Simulation summary

HSE06 on r2SCAN geometries run on amorphous indium zinc oxide with an atomic In:Zn ratio of 2:1, O atom (bonded to 1 In and 3 Zn; 2.49 Å from the defect) at an O vacancy (charge +2; the missing O was bonded to 1 In and 3 Zn; nearest metals Zn at 2.0 Å, Zn at 2.0 Å, Zn at 2.3 Å, In at 2.7 Å and In at 3.3 Å) (remark: such values missed their lab check; a learned potential made the glass) finished: electric quadrupole coupling constant C_Q of the O-17 nucleus = 2.56 MHz
DFT (r2SCAN) run on Si (Fd-3m), ordered alloy with C on 1 of 16 Si sites, neutral Si15C cell of symmetry F-43m, in tension along [111], other stresses relaxed finished: lateral strain normal to both the tensile axis and [1-10] at 1% elongation = -0.2 %, lateral strain normal to both the tensile axis and [1-10] at 2.5% elongation = -0.4 %, lateral strain normal to both the tensile axis and [1-10] at 5% elongation = -0.7 %, lateral strain normal to both the tensile axis and [1-10] at 7.5% elongation = -1.1 %, lateral strain normal to both the tensile axis and [1-10] at 8.8% elongation = -1.2 %, lateral strain normal to both the tensile axis and [1-10] at 10% elongation = -1.3 %
DD-r2SCAN run on monoclinic HfO2 (P2_1/c, #14), Rh_{Hf} defect, overall spin moment 3 μB when the defect charge is +2, 2 μB when it is +1 (remark: the same atoms are lower as another defect; the spin is unsure; a lower electronic state was found; such values missed their lab check) finished: photon energy of vertical emission on electron capture at charge +2, if radiative = 4.53 eV
ωB97M-V/SMD//B3LYP-D4 with no outer waters run on aqueous conversion of [Zn(C2H7NO)(H2O)4]²⁺ (octahedral, singlet, ligand bound by 1 alcohol OH and 1 amine N, protonated at coordinated alcohol O) to [Zn(C2H7NO)(H2O)3]²⁺ (trigonal bipyramidal, singlet, ligand bound by 1 alcohol OH and 1 amine N, protonated at coordinated alcohol O), balanced by liquid water; ligand, in any protonation state: ethanolamine (remark: not checked against measurements) finished: Gibbs energy change under standard-state conditions at 25 °C = 9.6 kJ/mol
DFT (r2SCAN) run on polar Pca2₁ Hf0.5Zr0.5O2 with cation-site fractions of 3.12% Al and 3.12% Ta, mechanically free, single SQS configuration Hf15Zr15AlTaO64, uniform polarization flip, spacer layers turn polar and polar layers turn into spacers (remark: not checked against measurements) finished: energy difference between the reversed and initial states at fixed dopant positions = -1.7 meV per formula unit, ferroelectric polarization Ps along c, half of the total reversal 2P_s = 48.9 μC cm⁻²
B2GP-PLYP-D3(BJ)//ωB97X-D3(BJ) run on dissociative electron ionisation of isolated H2SO4 (products: SO2(OH), OH⁺, 2 e⁻), parent molecule: sulfuric acid (remark: not checked against measurements) finished: thermochemical threshold Eth(0 K) = 16.68 eV
DFT-PBEsol run on polar orthorhombic (Pca21) HfO2 with Y on 3.12% of the cation sites, Sc on 3.12% of the cation sites and compensating vacancies on 1.56% of the O sites, stress-free, one quasi-random Hf30YScO63 cell, uniform polarization reversal with the polar and spacer layers swapping roles (remark: the same calculation in r2SCAN+rVV10 missed its lab check; another path to the same state is lower; real films switch at far lower fields) finished: forward intrinsic coercive field (maximum-slope estimate from the switching path) = 17.4 MV/cm, intrinsic coercive field from the maximum slope of the switching path, backward = 14.3 MV/cm
transition-state theory on r2SCAN+rVV10 run on amorphous SiO2 surface with an OH density of 4.1 nm⁻², reaction Ru(tmm)(CO)3 → Ru(tmm)(CO)2* + CO (Ru(tmm)(CO)3 = tricarbonyl(trimethylenemethane)ruthenium) at a full inhibitor layer of butyltrihydroxysilane (bound by Si(nBu)(OH)3 + H* → SiC4H11O2* + H2O; 2.8 per nm²), A = 1.45 nm², P = 10 Pa (remark: not checked against measurements; from a constrained structure, not a true saddle; one patch of a glass that a learned potential made; the final products' energy is unknown; the slab has a lower form; with estimated vibrations) finished: log10 of the site-normalized net reaction rate in s⁻¹ at 150 °C, with competing channels neglected = -32.7, log10 of the site-normalized net reaction rate in s⁻¹ at 250 °C, with competing channels neglected = -26.8, log10 of the site-normalized net reaction rate in s⁻¹ at 350 °C, with competing channels neglected = -22.7